[r²SCAN] monoclinic FeCo6Ga3 in P2_1/m: elongation of the equilibrium shape = 1, flatness of the equilibrium shape = 1.027, mean surface energy of the equilibrium shape = 1.99 J/m², formation energy of a 5 nm particle = 0.037 eV per atom, sphericity of the equilibrium shape = 0.93
[QSGW with the vertex] trigonal HfSeS in P3m1: band gap by QSGW with the vertex = 1.81 eV, least direct gap by QSGW with the vertex = 2.85 eV
[r2SCAN+rVV10] La2NiS in R-3m: magnetic moment = 0.0 μB/atom
[r²SCAN] Y7TaPd40Sn8 in I4/mmm: formation energy = -0.7 eV/atom